DFT results

1. antiperovskite La3SnC: r2SCAN+rVV10 bulk modulus 67 GPa